Relaxed structures from a DFT study of Ta at the Σ13 (510)[001] symmetric tilt grain boundary in fcc Cu

They can include metastable forms and reference structures, such as a clean host or a free molecule. Learned potentials proposed many of the starting structures, and made any amorphous part.

A periodic cell (Cu203Ta), relaxed in r2SCAN with the first 36 atoms held:
204
Lattice="10.727 0 0 0 9.1162 0 0 0 24.288" pbc="T T T"
Cu 2.682 0.606 0
Cu 6.257 0.606 0
Cu 9.833 0.606 0
Cu 0.894 4.289 0
Cu 4.47 4.289 0
Cu 8.045 4.289 0
Cu 2.682 6.128 0
Cu 6.257 6.128 0
Cu 9.833 6.128 0
Cu 0.894 7.963 0
Cu 4.47 7.963 0
Cu 8.045 7.963 0
Cu 2.682 2.718 1.156
Cu 6.257 2.718 1.156
Cu 9.833 2.718 1.156
Cu 0.894 0.916 1.518
Cu 4.47 0.916 1.518
Cu 8.045 0.916 1.518
Cu 2.682 8.123 1.769
Cu 6.257 8.123 1.769
Cu 9.833 8.123 1.769
Cu 0.894 6.397 1.901
Cu 4.47 6.397 1.901
Cu 8.045 6.397 1.901
Cu 0.894 6.397 22.387
Cu 4.47 6.397 22.387
Cu 8.045 6.397 22.387
Cu 2.682 8.123 22.519
Cu 6.257 8.123 22.519
Cu 9.833 8.123 22.519
Cu 0.894 0.916 22.77
Cu 4.47 0.916 22.77
Cu 8.045 0.916 22.77
Cu 2.682 2.718 23.132
Cu 6.257 2.718 23.132
Cu 9.833 2.718 23.132
Cu 2.683 4.814 2.231
Cu 6.255 4.812 2.238
Cu 9.835 4.812 2.237
Cu 0.893 3.078 2.742
Cu 4.473 3.077 2.743
Cu 8.046 3.082 2.736
Cu 6.26 1.21 3.148
Cu 9.832 1.211 3.148
Cu 2.683 1.204 3.155
Cu 0.899 8.512 3.49
Cu 4.466 8.513 3.49
Cu 8.047 8.503 3.466
Cu 2.683 6.783 3.81
Cu 6.254 6.783 3.805
Cu 9.838 6.782 3.805
Cu 0.896 5.112 4.107
Cu 4.471 5.111 4.108
Cu 8.046 5.115 4.1
Cu 2.683 3.383 4.417
Cu 6.263 3.377 4.437
Cu 9.831 3.379 4.436
Cu 0.889 1.584 4.816
Cu 4.48 1.584 4.817
Cu 8.048 1.582 4.815
Cu 2.684 8.906 5.229
Cu 6.279 8.904 5.189
Cu 9.818 8.904 5.191
Cu 0.898 7.142 5.592
Cu 4.473 7.142 5.592
Cu 8.049 7.153 5.582
Cu 2.685 5.389 5.917
Cu 6.264 5.413 5.911
Cu 9.833 5.415 5.911
Cu 0.884 3.69 6.212
Cu 4.486 3.69 6.213
Cu 8.049 3.687 6.209
Cu 2.685 1.98 6.512
Cu 6.277 1.951 6.543
Cu 9.821 1.951 6.543
Cu 0.865 0.186 6.907
Cu 4.51 0.186 6.907
Cu 8.05 0.191 6.928
Cu 2.691 7.478 7.325
Cu 6.259 7.519 7.31
Cu 9.841 7.52 7.311
Cu 0.897 5.709 7.702
Cu 4.476 5.706 7.7
Cu 8.051 5.758 7.673
Cu 2.685 3.965 8.045
Cu 6.307 4.021 8.023
Cu 9.794 4.022 8.023
Cu 8.053 2.319 8.345
Cu 0.824 2.359 8.339
Cu 4.548 2.36 8.339
Ta 2.687 0.614 8.707
Cu 6.27 0.587 8.665
Cu 9.833 0.582 8.663
Cu 0.88 7.857 9.02
Cu 4.501 7.858 9.021
Cu 8.051 7.89 8.991
Cu 2.689 5.997 9.433
Cu 6.285 6.03 9.401
Cu 9.816 6.03 9.403
Cu 0.868 4.303 9.905
Cu 4.506 4.301 9.904
Cu 8.05 4.316 9.905
Cu 6.298 2.726 10.267
Cu 9.805 2.728 10.266
Cu 2.685 2.772 10.3
Cu 0.834 1.028 10.443
Cu 4.541 1.027 10.442
Cu 8.053 0.975 10.391
Cu 6.283 8.198 10.646
Cu 9.823 8.197 10.646
Cu 2.692 8.107 10.723
Cu 0.863 6.372 11.017
Cu 4.519 6.37 11.019
Cu 8.049 6.402 11.014
Cu 2.691 1.148 12.141
Cu 2.689 4.842 12.148
Cu 6.302 1.159 12.193
Cu 9.804 1.159 12.195
Cu 0.883 3.002 12.177
Cu 4.498 3.003 12.176
Cu 8.054 2.999 12.169
Cu 6.282 4.831 12.195
Cu 9.823 4.832 12.175
Cu 0.875 8.505 12.166
Cu 4.506 8.505 12.168
Cu 8.053 8.507 12.181
Cu 0.907 6.4 13.324
Cu 4.472 6.4 13.326
Cu 8.057 6.398 13.328
Cu 2.69 8.199 13.665
Cu 6.272 8.198 13.697
Cu 9.838 8.198 13.695
Cu 0.904 0.996 13.925
Cu 4.478 0.998 13.925
Cu 8.054 0.985 13.967
Cu 2.691 2.721 14.047
Cu 6.271 2.724 14.075
Cu 9.84 2.722 14.076
Cu 0.906 4.307 14.412
Cu 4.478 4.307 14.413
Cu 8.057 4.309 14.415
Cu 2.689 6.04 14.914
Cu 6.264 6.033 14.911
Cu 9.846 6.033 14.912
Cu 0.906 7.907 15.314
Cu 4.473 7.908 15.314
Cu 8.054 7.899 15.326
Cu 2.69 0.604 15.635
Cu 6.257 0.601 15.659
Cu 9.849 0.601 15.658
Cu 0.902 2.328 15.969
Cu 4.476 2.328 15.969
Cu 8.052 2.332 15.98
Cu 2.689 3.996 16.268
Cu 6.262 3.998 16.279
Cu 9.844 3.998 16.279
Cu 0.903 5.735 16.609
Cu 4.475 5.735 16.608
Cu 8.053 5.732 16.612
Cu 2.688 7.534 16.982
Cu 6.26 7.527 16.983
Cu 9.844 7.528 16.984
Cu 0.905 0.202 17.374
Cu 4.47 0.203 17.374
Cu 8.051 0.202 17.375
Cu 2.687 1.954 17.746
Cu 6.26 1.955 17.756
Cu 9.839 1.955 17.756
Cu 0.901 3.695 18.082
Cu 4.471 3.695 18.081
Cu 8.05 3.694 18.085
Cu 2.687 5.422 18.374
Cu 6.26 5.423 18.375
Cu 9.84 5.423 18.376
Cu 0.901 7.161 18.707
Cu 4.472 7.16 18.706
Cu 8.049 7.161 18.704
Cu 2.686 8.915 19.089
Cu 6.259 8.913 19.084
Cu 9.838 8.914 19.084
Cu 0.898 1.589 19.474
Cu 4.471 1.59 19.474
Cu 8.047 1.588 19.474
Cu 2.684 3.382 19.848
Cu 6.259 3.384 19.848
Cu 9.837 3.384 19.849
Cu 0.895 5.118 20.187
Cu 4.471 5.118 20.187
Cu 8.047 5.12 20.182
Cu 2.684 6.786 20.486
Cu 6.259 6.786 20.484
Cu 9.835 6.787 20.485
Cu 0.895 8.515 20.808
Cu 4.473 8.515 20.807
Cu 8.046 8.515 20.805
Cu 2.683 1.214 21.14
Cu 6.258 1.214 21.139
Cu 9.835 1.214 21.139
Cu 0.894 3.081 21.55
Cu 4.47 3.081 21.549
Cu 8.046 3.082 21.546
Cu 2.681 4.811 22.05
Cu 6.258 4.811 22.05
Cu 9.83 4.811 22.052

A periodic cell (Cu203Ta), relaxed in r2SCAN with the first 36 atoms held:
204
Lattice="10.727 0 0 0 9.1162 0 0 0 24.288" pbc="T T T"
Cu 2.682 0.606 0
Cu 6.257 0.606 0
Cu 9.833 0.606 0
Cu 0.894 4.289 0
Cu 4.47 4.289 0
Cu 8.045 4.289 0
Cu 2.682 6.128 0
Cu 6.257 6.128 0
Cu 9.833 6.128 0
Cu 0.894 7.963 0
Cu 4.47 7.963 0
Cu 8.045 7.963 0
Cu 2.682 2.718 1.156
Cu 6.257 2.718 1.156
Cu 9.833 2.718 1.156
Cu 0.894 0.916 1.518
Cu 4.47 0.916 1.518
Cu 8.045 0.916 1.518
Cu 2.682 8.123 1.769
Cu 6.257 8.123 1.769
Cu 9.833 8.123 1.769
Cu 0.894 6.397 1.901
Cu 4.47 6.397 1.901
Cu 8.045 6.397 1.901
Cu 0.894 6.397 22.387
Cu 4.47 6.397 22.387
Cu 8.045 6.397 22.387
Cu 2.682 8.123 22.519
Cu 6.257 8.123 22.519
Cu 9.833 8.123 22.519
Cu 0.894 0.916 22.77
Cu 4.47 0.916 22.77
Cu 8.045 0.916 22.77
Cu 2.682 2.718 23.132
Cu 6.257 2.718 23.132
Cu 9.833 2.718 23.132
Cu 2.682 4.812 2.24
Cu 6.258 4.809 2.24
Cu 9.834 4.811 2.24
Cu 0.895 3.077 2.745
Cu 4.467 3.079 2.739
Cu 8.051 3.08 2.738
Cu 6.258 1.212 3.149
Cu 2.684 1.215 3.15
Cu 9.833 1.215 3.151
Cu 0.896 8.517 3.477
Cu 4.471 8.513 3.481
Cu 8.046 8.512 3.481
Cu 2.684 6.784 3.805
Cu 6.258 6.783 3.8
Cu 9.834 6.784 3.804
Cu 0.896 5.109 4.11
Cu 4.473 5.113 4.106
Cu 8.046 5.113 4.105
Cu 2.685 3.382 4.446
Cu 6.261 3.376 4.428
Cu 9.835 3.382 4.447
Cu 0.897 1.584 4.822
Cu 4.477 1.584 4.818
Cu 8.043 1.583 4.819
Cu 2.691 8.912 5.202
Cu 6.26 8.908 5.202
Cu 9.832 8.913 5.199
Cu 0.898 7.154 5.565
Cu 4.479 7.152 5.58
Cu 8.043 7.153 5.579
Cu 2.692 5.416 5.916
Cu 6.261 5.413 5.912
Cu 9.832 5.417 5.915
Cu 0.898 3.683 6.22
Cu 4.487 3.685 6.207
Cu 8.037 3.685 6.208
Cu 2.7 1.945 6.54
Cu 6.261 1.949 6.546
Cu 9.825 1.944 6.539
Cu 0.9 0.178 6.902
Cu 4.484 0.187 6.919
Cu 8.042 0.188 6.918
Cu 2.694 7.53 7.297
Cu 6.263 7.509 7.309
Cu 9.832 7.531 7.293
Cu 0.9 5.744 7.668
Cu 4.482 5.73 7.686
Cu 8.043 5.73 7.683
Cu 2.704 3.986 8.025
Cu 6.262 3.998 8.031
Cu 9.827 3.986 8.023
Cu 0.904 2.274 8.294
Cu 4.493 2.313 8.336
Cu 8.036 2.314 8.334
Cu 2.705 0.582 8.645
Cu 6.265 0.584 8.644
Cu 9.826 0.585 8.644
Cu 0.901 7.929 8.975
Cu 4.493 7.903 8.988
Cu 8.037 7.904 8.985
Cu 6.265 6.025 9.415
Cu 2.705 6.091 9.375
Cu 9.82 6.092 9.368
Cu 4.465 4.313 9.898
Cu 8.065 4.31 9.895
Ta 0.902 4.287 9.965
Cu 2.784 2.63 10.248
Cu 9.75 2.629 10.243
Cu 6.265 2.723 10.251
Cu 4.538 0.936 10.381
Cu 7.995 0.937 10.38
Cu 0.904 1.018 10.383
Cu 2.695 8.235 10.64
Cu 9.836 8.238 10.639
Cu 6.267 8.154 10.657
Cu 4.452 6.397 11.001
Cu 8.079 6.395 11
Cu 0.893 6.52 10.999
Cu 2.647 4.799 12.107
Cu 6.266 4.844 12.107
Cu 9.887 4.802 12.114
Cu 2.723 1.145 12.181
Cu 9.812 1.145 12.178
Cu 6.268 1.154 12.17
Cu 0.904 2.914 12.22
Cu 4.493 2.996 12.166
Cu 8.044 2.999 12.165
Cu 4.487 8.5 12.177
Cu 8.048 8.499 12.177
Cu 0.903 8.574 12.185
Cu 0.907 6.396 13.304
Cu 4.477 6.38 13.315
Cu 8.056 6.38 13.313
Cu 2.692 8.194 13.684
Cu 6.268 8.187 13.69
Cu 9.843 8.192 13.683
Cu 4.491 0.987 13.943
Cu 8.043 0.986 13.942
Cu 0.904 0.985 13.976
Cu 2.7 2.706 14.085
Cu 6.268 2.723 14.064
Cu 9.834 2.706 14.083
Cu 0.905 4.302 14.409
Cu 4.482 4.303 14.417
Cu 8.056 4.303 14.417
Cu 2.691 6.034 14.912
Cu 6.267 6.029 14.911
Cu 9.844 6.033 14.908
Cu 0.902 7.884 15.313
Cu 4.479 7.892 15.315
Cu 8.055 7.892 15.314
Cu 2.698 0.594 15.655
Cu 6.266 0.593 15.654
Cu 9.833 0.594 15.655
Cu 0.901 2.33 15.981
Cu 4.481 2.327 15.975
Cu 8.048 2.327 15.974
Cu 2.691 3.998 16.274
Cu 6.266 3.996 16.279
Cu 9.84 3.997 16.272
Cu 0.902 5.726 16.611
Cu 4.478 5.732 16.614
Cu 8.053 5.731 16.612
Cu 2.69 7.524 16.985
Cu 6.265 7.523 16.984
Cu 9.84 7.524 16.985
Cu 0.899 0.196 17.364
Cu 4.477 0.197 17.373
Cu 8.05 0.197 17.373
Cu 2.689 1.954 17.753
Cu 6.263 1.952 17.753
Cu 9.836 1.954 17.753
Cu 0.899 3.69 18.087
Cu 4.473 3.692 18.084
Cu 8.052 3.692 18.083
Cu 2.687 5.42 18.377
Cu 6.263 5.42 18.379
Cu 9.839 5.42 18.377
Cu 0.899 7.159 18.705
Cu 4.474 7.159 18.707
Cu 8.05 7.159 18.706
Cu 2.684 8.912 19.085
Cu 6.261 8.912 19.084
Cu 9.838 8.911 19.086
Cu 0.897 1.583 19.473
Cu 4.472 1.586 19.474
Cu 8.047 1.585 19.474
Cu 6.26 3.381 19.847
Cu 2.684 3.381 19.851
Cu 9.836 3.381 19.85
Cu 0.896 5.118 20.184
Cu 4.472 5.117 20.185
Cu 8.047 5.117 20.184
Cu 2.685 6.785 20.486
Cu 6.26 6.785 20.485
Cu 9.835 6.785 20.486
Cu 0.896 8.511 20.808
Cu 4.472 8.514 20.806
Cu 8.046 8.514 20.807
Cu 2.683 1.213 21.139
Cu 6.258 1.212 21.139
Cu 9.834 1.213 21.14
Cu 0.895 3.08 21.547
Cu 4.471 3.08 21.546
Cu 8.045 3.081 21.547
Cu 6.257 4.81 22.05
Cu 2.681 4.811 22.05
Cu 9.832 4.81 22.05

A periodic cell (Cu203Ta), relaxed in r2SCAN with the first 36 atoms held:
204
Lattice="10.727 0 0 0 9.1162 0 0 0 24.288" pbc="T T T"
Cu 2.682 0.606 0
Cu 6.257 0.606 0
Cu 9.833 0.606 0
Cu 0.894 4.289 0
Cu 4.47 4.289 0
Cu 8.045 4.289 0
Cu 2.682 6.128 0
Cu 6.257 6.128 0
Cu 9.833 6.128 0
Cu 0.894 7.963 0
Cu 4.47 7.963 0
Cu 8.045 7.963 0
Cu 2.682 2.718 1.156
Cu 6.257 2.718 1.156
Cu 9.833 2.718 1.156
Cu 0.894 0.916 1.518
Cu 4.47 0.916 1.518
Cu 8.045 0.916 1.518
Cu 2.682 8.123 1.769
Cu 6.257 8.123 1.769
Cu 9.833 8.123 1.769
Cu 0.894 6.397 1.901
Cu 4.47 6.397 1.901
Cu 8.045 6.397 1.901
Cu 0.894 6.397 22.387
Cu 4.47 6.397 22.387
Cu 8.045 6.397 22.387
Cu 2.682 8.123 22.519
Cu 6.257 8.123 22.519
Cu 9.833 8.123 22.519
Cu 0.894 0.916 22.77
Cu 4.47 0.916 22.77
Cu 8.045 0.916 22.77
Cu 2.682 2.718 23.132
Cu 6.257 2.718 23.132
Cu 9.833 2.718 23.132
Cu 2.68 4.812 2.239
Cu 6.258 4.812 2.236
Cu 9.836 4.811 2.239
Cu 0.895 3.079 2.74
Cu 4.47 3.082 2.736
Cu 8.047 3.083 2.735
Cu 2.68 1.212 3.148
Cu 6.259 1.212 3.144
Cu 9.836 1.212 3.148
Cu 0.895 8.511 3.483
Cu 4.469 8.512 3.48
Cu 8.05 8.511 3.48
Cu 2.68 6.784 3.803
Cu 6.259 6.785 3.801
Cu 9.839 6.784 3.802
Cu 0.896 5.119 4.101
Cu 4.471 5.116 4.101
Cu 8.05 5.117 4.1
Cu 2.685 3.383 4.435
Cu 6.261 3.38 4.429
Cu 9.835 3.383 4.434
Cu 0.897 1.579 4.818
Cu 4.473 1.585 4.807
Cu 8.048 1.585 4.807
Cu 2.685 8.91 5.206
Cu 6.261 8.913 5.192
Cu 9.837 8.909 5.206
Cu 0.899 7.152 5.586
Cu 4.463 7.154 5.574
Cu 8.062 7.153 5.574
Cu 2.687 5.419 5.918
Cu 6.263 5.412 5.9
Cu 9.838 5.419 5.918
Cu 0.9 3.698 6.189
Cu 4.477 3.688 6.2
Cu 8.048 3.689 6.2
Cu 2.693 1.953 6.525
Cu 6.262 1.955 6.527
Cu 9.832 1.954 6.524
Cu 0.899 0.174 6.922
Cu 4.48 0.199 6.907
Cu 8.046 0.199 6.906
Cu 2.682 7.527 7.319
Cu 6.265 7.51 7.254
Cu 9.846 7.525 7.321
Cu 0.901 5.729 7.688
Cu 4.484 5.72 7.671
Cu 8.047 5.721 7.676
Cu 2.7 3.983 8.014
Cu 6.264 3.995 8.014
Cu 9.828 3.985 8.014
Cu 0.9 2.309 8.254
Cu 4.489 2.326 8.315
Cu 8.041 2.326 8.316
Cu 2.699 0.616 8.621
Cu 6.265 0.595 8.631
Cu 9.831 0.616 8.62
Cu 4.535 7.885 8.929
Cu 7.999 7.885 8.931
Cu 0.902 7.887 9.037
Cu 2.711 6.016 9.374
Cu 6.264 6.034 9.384
Cu 9.827 6.016 9.387
Cu 0.901 4.213 9.8
Cu 4.497 4.306 9.894
Cu 8.035 4.307 9.895
Cu 2.725 2.723 10.239
Cu 6.267 2.707 10.226
Cu 9.805 2.72 10.236
Cu 0.902 1.056 10.338
Cu 4.498 0.991 10.358
Cu 8.034 0.99 10.358
Cu 2.78 8.217 10.53
Cu 9.754 8.221 10.532
Cu 6.267 8.204 10.626
Cu 0.919 6.227 10.961
Cu 4.483 6.404 10.982
Cu 8.045 6.409 10.98
Cu 2.714 1.162 12.147
Cu 6.268 1.153 12.147
Cu 9.82 1.162 12.147
Cu 0.905 3.007 12.147
Cu 4.521 2.998 12.144
Cu 8.016 2.998 12.146
Cu 2.746 4.8 12.149
Cu 9.792 4.802 12.112
Cu 6.268 4.866 12.13
Cu 4.476 8.514 12.147
Cu 8.059 8.514 12.149
Ta 0.903 8.397 12.151
Cu 0.895 6.216 13.327
Cu 4.491 6.404 13.307
Cu 8.05 6.402 13.306
Cu 6.266 8.202 13.668
Cu 2.784 8.217 13.763
Cu 9.751 8.216 13.767
Cu 4.5 0.991 13.936
Cu 8.034 0.991 13.936
Cu 0.905 1.057 13.954
Cu 2.728 2.723 14.053
Cu 6.267 2.71 14.062
Cu 9.808 2.724 14.052
Cu 4.499 4.308 14.395
Cu 8.036 4.306 14.396
Cu 0.905 4.21 14.498
Cu 2.707 6.014 14.906
Cu 6.268 6.032 14.908
Cu 9.824 6.015 14.914
Cu 0.903 7.888 15.252
Cu 4.535 7.882 15.362
Cu 7.996 7.883 15.362
Cu 2.699 0.615 15.669
Cu 6.265 0.595 15.66
Cu 9.831 0.616 15.67
Cu 0.901 2.307 16.039
Cu 4.489 2.327 15.975
Cu 8.041 2.327 15.975
Cu 2.702 3.983 16.279
Cu 6.264 3.993 16.276
Cu 9.829 3.983 16.28
Cu 0.902 5.729 16.603
Cu 4.483 5.72 16.618
Cu 8.046 5.719 16.619
Cu 2.683 7.525 16.968
Cu 6.265 7.509 17.035
Cu 9.846 7.525 16.968
Cu 0.899 0.173 17.368
Cu 4.481 0.199 17.382
Cu 8.047 0.199 17.384
Cu 2.694 1.952 17.767
Cu 6.263 1.953 17.764
Cu 9.831 1.953 17.768
Cu 0.899 3.696 18.102
Cu 4.477 3.687 18.093
Cu 8.047 3.688 18.093
Cu 2.688 5.418 18.372
Cu 6.263 5.411 18.389
Cu 9.839 5.418 18.371
Cu 0.898 7.152 18.704
Cu 4.463 7.154 18.715
Cu 8.062 7.154 18.715
Cu 2.685 8.909 19.083
Cu 6.261 8.912 19.098
Cu 9.837 8.908 19.084
Cu 0.897 1.579 19.473
Cu 4.473 1.584 19.484
Cu 8.047 1.585 19.484
Cu 2.685 3.381 19.855
Cu 6.26 3.379 19.861
Cu 9.834 3.382 19.855
Cu 0.896 5.117 20.188
Cu 4.47 5.116 20.189
Cu 8.049 5.117 20.189
Cu 2.681 6.782 20.487
Cu 6.259 6.783 20.489
Cu 9.839 6.783 20.487
Cu 0.896 8.511 20.807
Cu 4.469 8.511 20.81
Cu 8.048 8.511 20.81
Cu 2.681 1.211 21.14
Cu 6.258 1.211 21.145
Cu 9.836 1.212 21.14
Cu 0.894 3.078 21.548
Cu 4.469 3.082 21.552
Cu 8.047 3.082 21.553
Cu 2.679 4.811 22.051
Cu 6.257 4.811 22.054
Cu 9.834 4.811 22.051

A slab (Cu203Ta), relaxed in r2SCAN with the first 36 atoms held:
204
Lattice="10.727 0 0 0 9.1162 0 0 0 36.42" pbc="T T F"
Cu 0.897 6.409 17.013
Cu 4.473 6.409 17.013
Cu 8.048 6.409 17.013
Cu 2.685 8.138 17.146
Cu 6.261 8.138 17.146
Cu 9.836 8.138 17.146
Cu 0.897 0.931 17.391
Cu 4.473 0.931 17.391
Cu 8.048 0.931 17.391
Cu 2.685 2.721 17.74
Cu 6.261 2.721 17.74
Cu 9.836 2.721 17.74
Cu 2.685 0.624 18.911
Cu 6.261 0.624 18.911
Cu 9.836 0.624 18.911
Cu 0.897 4.307 18.859
Cu 4.473 4.307 18.859
Cu 8.048 4.307 18.859
Cu 2.685 6.146 18.915
Cu 6.261 6.146 18.915
Cu 9.836 6.146 18.915
Cu 0.897 7.982 18.912
Cu 4.473 7.982 18.912
Cu 8.048 7.982 18.912
Cu 2.685 2.747 20.052
Cu 6.261 2.747 20.052
Cu 9.836 2.747 20.052
Cu 0.897 0.942 20.418
Cu 4.473 0.942 20.418
Cu 8.048 0.942 20.418
Cu 2.685 8.139 20.676
Cu 6.261 8.139 20.676
Cu 9.836 8.139 20.676
Cu 0.897 6.412 20.809
Cu 4.473 6.412 20.809
Cu 8.048 6.412 20.809
Cu 0.903 8.668 6.487
Cu 4.479 8.668 6.487
Cu 8.054 8.668 6.487
Cu 2.692 1.254 6.797
Cu 6.267 1.254 6.797
Cu 9.842 1.254 6.797
Cu 0.903 2.987 7.112
Cu 4.479 2.987 7.112
Cu 8.055 2.987 7.112
Cu 2.692 4.728 7.43
Cu 6.267 4.728 7.43
Cu 9.843 4.728 7.43
Cu 0.903 6.477 7.716
Cu 4.479 6.477 7.715
Cu 8.054 6.477 7.715
Cu 2.691 8.205 8.065
Cu 6.266 8.204 8.066
Cu 9.842 8.204 8.065
Cu 0.904 0.899 8.487
Cu 4.479 0.899 8.486
Cu 8.055 0.899 8.486
Cu 2.692 2.662 8.823
Cu 6.267 2.662 8.824
Cu 9.843 2.662 8.823
Cu 0.904 4.414 9.139
Cu 4.48 4.414 9.139
Cu 8.055 4.414 9.139
Cu 2.692 6.151 9.475
Cu 6.268 6.15 9.475
Cu 9.843 6.15 9.475
Cu 0.904 7.896 9.842
Cu 4.479 7.897 9.841
Cu 8.056 7.897 9.841
Cu 2.692 0.539 10.216
Cu 6.268 0.539 10.215
Cu 9.843 0.539 10.216
Cu 0.904 2.304 10.576
Cu 4.479 2.304 10.575
Cu 8.055 2.304 10.575
Cu 2.692 4.048 10.915
Cu 6.268 4.048 10.915
Cu 9.843 4.048 10.915
Cu 0.904 5.785 11.241
Cu 4.48 5.785 11.242
Cu 8.054 5.785 11.242
Cu 2.691 7.535 11.584
Cu 6.267 7.535 11.583
Cu 9.842 7.535 11.583
Cu 0.902 0.186 11.956
Cu 4.479 0.185 11.957
Cu 8.053 0.185 11.957
Cu 2.69 1.948 12.334
Cu 6.265 1.948 12.334
Cu 9.84 1.948 12.334
Cu 0.901 3.702 12.685
Cu 4.477 3.702 12.685
Cu 8.052 3.702 12.685
Cu 2.689 5.444 13.007
Cu 6.264 5.444 13.008
Cu 9.84 5.444 13.007
Cu 0.9 7.18 13.333
Cu 4.477 7.179 13.335
Cu 8.052 7.179 13.334
Cu 2.688 8.923 13.687
Cu 6.264 8.923 13.689
Cu 9.839 8.923 13.686
Cu 0.9 1.591 14.065
Cu 4.476 1.592 14.066
Cu 8.05 1.592 14.066
Cu 2.688 3.385 14.447
Cu 6.263 3.385 14.448
Cu 9.838 3.385 14.447
Cu 0.899 5.128 14.798
Cu 4.474 5.127 14.8
Cu 8.051 5.128 14.799
Cu 2.687 6.803 15.112
Cu 6.262 6.802 15.114
Cu 9.838 6.803 15.113
Cu 0.898 8.531 15.427
Cu 4.474 8.531 15.427
Cu 8.05 8.531 15.427
Cu 2.686 1.22 15.744
Cu 6.261 1.22 15.746
Cu 9.837 1.22 15.744
Cu 0.898 3.086 16.15
Cu 4.473 3.086 16.152
Cu 8.05 3.086 16.152
Cu 2.684 4.819 16.666
Cu 6.26 4.819 16.665
Cu 9.836 4.819 16.665
Cu 2.687 4.829 21.165
Cu 6.26 4.825 21.166
Cu 9.833 4.828 21.166
Cu 0.898 3.104 21.647
Cu 4.473 3.095 21.656
Cu 8.049 3.094 21.657
Cu 2.687 1.237 22.056
Cu 6.261 1.239 22.055
Cu 9.834 1.239 22.055
Cu 0.897 8.537 22.386
Cu 4.475 8.543 22.383
Cu 8.048 8.543 22.383
Cu 2.683 6.811 22.718
Cu 6.261 6.804 22.702
Cu 9.838 6.811 22.72
Cu 0.898 5.135 23.026
Cu 4.472 5.132 23.023
Cu 8.05 5.13 23.024
Cu 2.687 3.392 23.365
Cu 6.261 3.394 23.363
Cu 9.838 3.394 23.363
Cu 0.898 1.608 23.721
Cu 4.474 1.603 23.742
Cu 8.05 1.604 23.743
Cu 2.691 8.943 24.116
Cu 6.263 8.941 24.115
Cu 9.834 8.944 24.116
Cu 0.899 7.191 24.5
Cu 4.491 7.185 24.469
Cu 8.036 7.186 24.469
Cu 2.691 5.437 24.825
Cu 6.264 5.446 24.825
Cu 9.835 5.437 24.824
Cu 0.9 3.69 25.135
Cu 4.48 3.711 25.137
Cu 8.048 3.712 25.137
Cu 2.693 1.979 25.485
Cu 6.263 1.967 25.476
Cu 9.836 1.976 25.486
Cu 0.902 0.241 25.835
Cu 4.479 0.209 25.854
Cu 8.046 0.208 25.854
Cu 2.721 7.541 26.211
Cu 9.809 7.542 26.21
Cu 6.263 7.552 26.227
Cu 0.902 5.756 26.583
Cu 4.475 5.798 26.594
Cu 8.055 5.799 26.594
Cu 2.697 4.059 26.938
Cu 6.265 4.077 26.922
Cu 9.831 4.058 26.939
Cu 4.5 2.348 27.25
Cu 0.902 2.336 27.29
Cu 8.03 2.346 27.25
Cu 2.722 0.603 27.612
Cu 6.264 0.571 27.588
Cu 9.806 0.604 27.612
Ta 0.9 7.912 28.035
Cu 4.466 7.921 27.966
Cu 8.064 7.922 27.966
Cu 2.725 6.065 28.436
Cu 6.264 6.114 28.355
Cu 9.804 6.068 28.437
Cu 0.9 4.396 28.724
Cu 4.521 4.36 28.719
Cu 8.008 4.36 28.718
Cu 6.265 2.618 28.987
Cu 2.712 2.672 28.985
Cu 9.817 2.67 28.985
Cu 4.493 0.925 29.306
Cu 8.037 0.924 29.305
Cu 0.901 0.968 29.39
Cu 6.264 8.296 29.634
Cu 2.745 8.298 29.755
Cu 9.784 8.298 29.757
Cu 4.535 6.556 29.968
Cu 7.993 6.556 29.969
Cu 0.901 6.564 30.101
